DFT results

crystal & case & theory & remark & result \\
\hline
non-crystalline SiO$_{2}$ with 4.1 surface OH groups per square nanometer & reaction O-[C5H13O2Si]* + HfCl4 → O-HfCl3* + [C5H13O2Si]Cl at a full inhibitor layer of trimethoxy(propyl)silane (bound by Si(nPr)(OMe)3 + H* → SiC5H13O2* + CH4O; 2.8 per nm²), 1.45 nm² slab cell, gas phase at 10 Pa & transition-state theory on r²SCAN+rVV10 & not checked against measurements; one patch of a glass that a learned potential made; the slab has a lower form; with estimated vibrations & log10 of the frequency factor for reaction of the adsorbed molecule in s⁻¹ at 250 °C 13.1; log10 of the forward rate constant from the adsorbed state (s⁻¹) at 250 °C -13.6 \\
clean (110) surface of molybdenum & reaction MoO2Cl2 → MoO2Cl* + Cl* at a full inhibitor layer of pivalic acid (bound by tBuCOOH → C5H9O* + O* + ½ H2; 2.6 per nm²), 1.54 nm² slab cell, gas phase at 10 Pa & transition-state theory on r²SCAN+rVV10 & not checked against measurements; from a constrained structure, not a true saddle; the top may be a constrained point on the way into the layer; with estimated vibrations & log10 of the frequency factor for reaction of the adsorbed molecule in s⁻¹ at 400 °C 12.2; log10 of the forward rate constant from the adsorbed state (s⁻¹) at 400 °C 9.2 \\